Calculated properties

NaPtPS₂O₂ (Ima2) was studied in LDA (remark: doubtful: it includes the strain energy of another functional's geometry), where its ΔH_mix relative to NaPtPS₄ (I4/mcm) and NaPtPO₄ (I4/mcm) equals 29.54 meV atom⁻¹.
Na₂Pt₂P₂SO₇ (Cm) was studied in HSE06 (remark: doubtful: it includes the strain energy of another functional's geometry), where its ΔH_mix relative to NaPtPS₄ (I4/mcm) and NaPtPO₄ (I4/mcm) equals 16.50 meV atom⁻¹.